Calculations on B19 WIr (Pmma, #51) (biaxially strained by +1.6% in the (001) plane, cell otherwise fixed) with DFT-PBEsol (remark: without LO-TO splitting) yield a highest-frequency Γ mode without LO–TO splitting of 178 cm⁻¹. Calculations on TaBrCl (P3m1, #156) with r2SCAN+D3(BJ) (remark: doubtful: the cells may be in different spin or electronic states, so their differences needn't come from the stated change; without LO-TO splitting) yield a highest-frequency Γ mode without LO–TO splitting of 283 cm⁻¹. Calculations on LaAuS₂ (P2₁/m, #11) with DFT-PBEsol (remark: without LO-TO splitting) yield a highest-frequency Γ mode without LO–TO splitting of 391 cm⁻¹. Calculations on ZrTiCu (Imma, #74) with PET-OMAD-S (machine-learned potential) (remark: without LO-TO splitting) yield a highest-frequency Γ mode without LO–TO splitting of 280 cm⁻¹. With DFT-PBEsol, we obtain for Sc₅In (P6̄2m, #189) (remark: without LO-TO splitting) a highest-frequency Γ mode without LO–TO splitting of 225 cm⁻¹. Calculations on Y2CrN (R-3m) with HSE12s (remark: without LO-TO splitting) yield a highest-frequency Γ mode without LO–TO splitting of 369 cm⁻¹. With HSE12s, we obtain for SrNi2Si2 (I4/mmm) (-3.6% biaxial strain in the (001) plane) (remark: without LO-TO splitting) a highest-frequency Γ mode without LO–TO splitting of 373 cm⁻¹. With rigid-ion Morse (force field), we obtain for rhombohedral Ca3SiO5 (R3m) (-3.6% biaxial strain in the (10-10) plane) (remark: without LO-TO splitting) a highest-frequency Γ mode without LO–TO splitting of 1011 cm⁻¹. With DFT-r2SCAN, we obtain for LaPt₂Zn₂ (P4/mmm, #123) (remark: without LO-TO splitting) a highest-frequency Γ mode without LO–TO splitting of 229 cm⁻¹. With DFT-r2SCAN, we obtain for Ir₂CuGa (Fm3̄m, #225) (remark: without LO-TO splitting) a highest-frequency Γ mode without LO–TO splitting of 227 cm⁻¹. Calculations on Sr₂MgSb₂ (Cmc2₁, #36) (-2.4% [001] uniaxial strain) with DFT-HSE06 (remark: without LO-TO splitting) yield a highest-frequency Γ mode without LO–TO splitting of 252 cm⁻¹. With PBEsol+D3(BJ), we obtain for antifluorite Li₂Te (biaxially strained by -1.5% in the (001) plane, cell otherwise fixed) (remark: without LO-TO splitting) a highest-frequency Γ mode without LO–TO splitting of 351 cm⁻¹. With HSE06+D3(BJ), we obtain for TaReS₃Se (P3m1, #156) (remark: without LO-TO splitting) a highest-frequency Γ mode without LO–TO splitting of 415 cm⁻¹. With HISS, we obtain for CaZrO₃ (Pm3̄m, #221) (with the lattice vectors of CaGeO₃) (remark: without LO-TO splitting) a highest-frequency Γ mode without LO–TO splitting of 1091 cm⁻¹. Calculations on Co₂NbSi₂ (I4/mmm, #139) with DFT-r2SCAN (remark: without LO-TO splitting) yield a highest-frequency Γ mode without LO–TO splitting of 560 cm⁻¹. Calculations on C₆H₄ClNO₂ (P1, #1) (under 2 GPa) with r2SCAN+D3(BJ) (remark: without LO-TO splitting) yield a highest-frequency Γ mode without LO–TO splitting of 3236 cm⁻¹.